{"compound": "TaCuGa2", "space_group": "P4/mmm", "system": "Ge_{Ga} defect, 1-in-16 replacement", "method": "r2SCAN+SOC", "density of states within about 0.4 eV of the Fermi level [states/eV per atom]": 0.235}
{"compound": "FrPtF6", "space_group": "R-3m", "method": "mBEEF", "density of states within about 0.4 eV of the Fermi level [states/eV per atom]": 0.980}
{"compound": "HfSn2Se6", "space_group": "R-3", "method": "rVV10", "density of states within about 0.4 eV of the Fermi level [states/eV per atom]": 0.378}
{"compound": "Nb7Mo5", "space_group": "Cmmm", "method": "HSE06 hybrid DFT", "density of states within about 0.4 eV of the Fermi level [states/eV per atom]": 0.713}
{"compound": "kotulskite (PdTe)", "space_group": "P63/mmc", "system": "Nb_{Pd} defect, 1-in-16 replacement", "method": "r2SCAN meta-GGA", "density of states within about 0.4 eV of the Fermi level [states/eV per atom]": 0.569}
{"compound": "Hf2Ti3C4", "space_group": "C2/m", "system": "O substituting for C (next to 1 Hf and 5 Ti), 1 in 12", "method": "N12", "density of states within about 0.4 eV of the Fermi level [states/eV per atom]": 0.324}
{"compound": "Ti7VSi8", "space_group": "Pmmm", "system": "Ge_{Si} defect (next to 4 Si, 7 Ti and 1 V), 1-in-16 replacement", "method": "r2SCAN+SOC", "density of states within about 0.4 eV of the Fermi level [states/eV per atom]": 0.581}
{"compound": "Ti3Si", "space_group": "Cmcm", "system": "Ga substituting for Si, 1 in 8", "method": "r2SCAN meta-GGA", "density of states within about 0.4 eV of the Fermi level [states/eV per atom]": 0.896}
{"compound": "K2NbCl6", "space_group": "P4/mnc", "system": "Br substituting for Cl (1-fold site), 1 in 24", "method": "AM05", "density of states within about 0.4 eV of the Fermi level [states/eV per atom]": 0.802}
{"compound": "Nb3Te4", "space_group": "P63/m", "system": "Na_{Nb} defect, 1-in-18 replacement", "method": "HSE06 hybrid DFT", "density of states within about 0.4 eV of the Fermi level [states/eV per atom]": 0.208}
{"compound": "A15 Mo3Sn", "space_group": "Pm-3n", "system": "Zr substituting for Mo, 1 in 24", "method": "r2SCAN meta-GGA", "density of states within about 0.4 eV of the Fermi level [states/eV per atom]": 0.537}
{"compound": "CaGe3", "space_group": "I4/mmm", "method": "HSE06 hybrid DFT", "remark": "doubtful", "density of states within about 0.4 eV of the Fermi level [states/eV per atom]": 0.359}
{"compound": "SrCaGaSi", "space_group": "Amm2", "system": "Ta_{Ca} defect, 1-in-7 replacement", "method": "DFT (PBEsol)", "remark": "doubtful: it relaxed to a cell whose proportions differ from the given one's by over 8%", "density of states within about 0.4 eV of the Fermi level [states/eV per atom]": 0.518}
{"compound": "Ca2Zn2In", "space_group": "P4/mbm", "method": "r2SCAN+D4", "density of states within about 0.4 eV of the Fermi level [states/eV per atom]": 0.544}
{"compound": "Ti5AlSb2", "space_group": "C2/c", "system": "neutral Ti_{Al} defect, calculated in a cell of 32 atoms", "method": "r2SCAN+SOC", "density of states within about 0.4 eV of the Fermi level [states/eV per atom]": 0.956}
{"compound": "WTi3Mo2C6", "space_group": "C2/m", "system": "neutral Va_{C} defect (next to 1 Mo, 3 Ti and 2 W), calculated in a cell of 36 atoms", "method": "HSE06 hybrid DFT", "density of states within about 0.4 eV of the Fermi level [states/eV per atom]": 0.277}
{"compound": "K3ZrNb2O9", "space_group": "P-3m1", "method": "HSE06 hybrid DFT", "density of states within about 0.4 eV of the Fermi level [states/eV per atom]": 0.336}
{"compound": "HfTi3Pd2", "space_group": "P4mm", "method": "r2SCAN+rVV10", "density of states within about 0.4 eV of the Fermi level [states/eV per atom]": 0.681}
{"compound": "Ir7NiGe4", "space_group": "C2/m", "method": "HSE06 hybrid DFT", "density of states within about 0.4 eV of the Fermi level [states/eV per atom]": 0.399}
{"compound": "Ti4RuNi3", "space_group": "P4/mmm", "system": "Co_{Ni} defect (site 2 of 3), 1-in-12 replacement", "method": "r2SCAN meta-GGA", "remark": "doubtful: the cells may be in different spin or electronic states, so their differences needn't come from the stated change", "density of states within about 0.4 eV of the Fermi level [states/eV per atom]": 0.997}
{"compound": "Ba4Pd3", "space_group": "I-43d", "system": "neutral Ba interstitial, 28-atom cell", "method": "BEEF-vdW", "density of states within about 0.4 eV of the Fermi level [states/eV per atom]": 0.628}
{"compound": "Ru7B3", "space_group": "P63mc", "system": "P_{B} defect, 1-in-12 replacement", "method": "HSE06 hybrid DFT", "density of states within about 0.4 eV of the Fermi level [states/eV per atom]": 0.636}
{"compound": "CaY2AlO", "space_group": "P4/mmm", "method": "HISS", "density of states within about 0.4 eV of the Fermi level [states/eV per atom]": 0.370, "shear modulus (Hill average) [GPa]": 59.70, "Young's modulus (Hill average) [GPa]": 143.4, "elastic constant C11 [GPa]": 158.6, "elastic constant C12 [GPa]": 53.20, "elastic constant C13 [GPa]": 39.51}
{"compound": "Nb3VMo2Al2", "space_group": "C2", "method": "DFT (PBEsol)", "density of states within about 0.4 eV of the Fermi level [states/eV per atom]": 1.102, "energy of mixing from V2MoAl and Nb2MoAl in the Ama2 structure [meV/atom]": 14.54}